Formula; Space group; Method; Remark; Energy of mixing ΔE_mix (reference states: Mg2CdS2Se and Zn2CdS2Se, both in space group Cmc21) [meV per atom]
MgZn3Cd2S4Se2; P1; SCAN0; doubtful: it includes the strain energy of another functional's geometry; 3.042